Simulation summary

SevenNet-0 (machine-learned potential) gives the (010) surface of TaNbP2 (Pmm2) (8.3 Å film) a surface energy σ of 2.1 J m-2. DFT (PBE) predicts that monoclinic Ru5Co4Rh3 (C2) (remark: doubtful: it includes the strain energy of another functional's geometry) has a formation energy of 0.1 eV per atom. r2SCAN+D4+SOC gives a slab cut parallel to the (11-20) plane of ZnSe (~8 Å thick) an electron affinity (EA) of 3.6 eV. DFT (PBE) gives the (100) facet of tetragonal Al4Ba (I4/mmm) (d_slab = 4.5 Å) a work function φ of 3.4 eV. PBE+D3(BJ) gives Hf2ZrPtS8 (P-1) a reciprocal of the direction-averaged inverse hole effective mass of 0.622 m0, a polycrystalline shear modulus in the Voigt-Reuss-Hill approximation of 26.05 GPa, a VRH Young's modulus of 63.72 GPa, a maximum phonon frequency at Γ (simulation cell) of 338.2 cm⁻¹ and a ν (Hill average) of 0.223. DFT (PBE) predicts that trigonal Cu2Pt (P-3m1) has an atomic volume of 13 Å3/atom. DFT (PBEsol) gives double perovskite AlNaK2H6 an atomic volume of 13 Å3/atom. hybrid DFT (HSE06) gives the point defect Si_Ge^0 in monoclinic Mg2GeSiN4 (Pc) (32-atom simulation cell) a calculated largest eigenvalue gap in the neighborhood of the Fermi level of 4.834 eV and a calculated energy gap between occupied and unoccupied states of 4.834 eV. HSE06@PBE gives the (11-20) facet of rhombohedral SrBaF4 (R-3m) (d_slab = 4.3 Å) a calculated E_gap of 7.7 eV. r2SCAN+rVV10 gives orthorhombic MoWO6 (Pmn2_1) a calculated smallest direct gap of 2.613 eV. DFT (r2SCAN) predicts that Cl substituting for O (site 3 of 8) in Hf2TiVO8 (Pm) (1 in 16) (remark: doubtful: it includes the strain energy of another functional's geometry) has a substitution energy of 2.2 eV. DFT (PBE) gives NaLi3C2O6 (C2/m) a m_e* of 0.77 m0. PET-OMAD-S (machine-learned potential) gives the (010) facet of orthorhombic MoW2Nb (Imm2) (d_slab = 9.1 Å) a surface energy σ of 3.1 J m-2. In experiments on MoO3 (Pnma), the ionisation energy is 9.5 eV. HSE06@PBE gives a nanosheet of MoO3-II (P2_1/m) (number of layers: 2) an ionization energy of 9.6 eV. DFT (PBE) predicts that the point defect Va_N^0 (next to 6 Zr) in trigonal Zr2TiN3 (P-3m1) (24-atom simulation cell) has a near-Fermi-level density of states (DOS, window half-width ≈ 0.4 eV) of 0.406 states/eV per atom. DFT (PBE) predicts that the point defect W_Ti in trigonal Ti2HfC3 (P-3m1) (W doping level: 25%) has a near-Fermi-level density of states (DOS, window half-width ≈ 0.4 eV) of 0.225 states/eV per atom. BLYP predicts that the point defect Va_Sr^0 in rhombohedral HfFe2SrO6 (R3) (supercell size: 40 atoms, reference: pure elements) (remark: doubtful: it includes the strain energy of another functional's geometry) has a formation enthalpy of 6.6 eV. WC gives the point defect Va_Ni^0 (3-fold site) in cubic Ni20B6Sn3 (Fm-3m) (29-atom simulation cell) a maximum local spin moment of 0.001 μ_B. rSCAN predicts that cubic Si4GeC3 (P-43m) has an atomic volume of 13 Å3/atom. DFT (PBE) predicts that the (110) facet of orthorhombic PdPtFe2 (Pmmm) (d_slab = 6.5 Å) (remark: doubtful: it includes the strain energy of another functional's geometry) has a surface energy σ of 1.8 J m-2. MACE-MPA-0 (machine-learned potential) gives SrCuFeO3 (Amm2) a bulk modulus B_0 of 83 GPa. BLYP gives the (110) facet of tetragonal NiPtMnFe3 (P4mm) (d_slab = 3.6 Å) a near-Fermi-level density of states (DOS, window half-width ≈ 0.2 eV) of 1.134 states/eV per atom, a near-E_F spin polarization of -64.67 % and a maximum local spin moment of 3.724 μ_B. DFT (r2SCAN) gives the (100) facet of monoclinic Cu5Pt (C2/m) (d_slab = 10.5 Å) a near-Fermi-level density of states (DOS, window half-width ≈ 0.2 eV) of 0.357 states/eV per atom. DFT (PBEsol) predicts that the (110) facet of tetragonal CuNiFeCr (P4mm) (d_slab = 6.9 Å) has a surface energy σ of 2.6 J m-2.